First-principles data

Compound & Symmetry & Theory & Result \\
\hline
monoclinic Ba$_2$Au$_2$Ge & #12 & r²SCAN & Ba 5d projected DOS at the Fermi level (states/eV per Ba atom) 0.31; Au 5d projected DOS at the Fermi level (states/eV per Au atom) 0.066; Ge 4s projected DOS at the Fermi level (states/eV per Ge atom) 0.009; Ge 4p projected DOS at the Fermi level (states/eV per Ge atom) 0.75 \\
tetragonal La$_2$ThPN$_5$ & #140 & r²SCAN & principal EFG component V$_{zz}$ at the La site -19.3 ×10²¹ V/m²; η of the EFG at La 0.08; magnitude of C$_Q$(La) 96.1 MHz; highest-frequency La NQR line 20.6 MHz; principal EFG component V$_{zz}$ at the Th site -6.07 ×10²¹ V/m²; η of the EFG at Th 0.00 \\
monoclinic Bi$_3$AsSe$_2$ & #15 & r²SCAN+rVV10 & reflectivity for light of wavelength 450 nm 78 %; reflectivity for light of wavelength 550 nm 77 %; reflectivity for light of wavelength 633 nm 74 %; reflectivity for light of wavelength 650 nm 73 % \\
tetragonal Ir$_2$InGa$_2$ & #139 & r²SCAN & g(E$_F$) 0.21 per eV per atom \\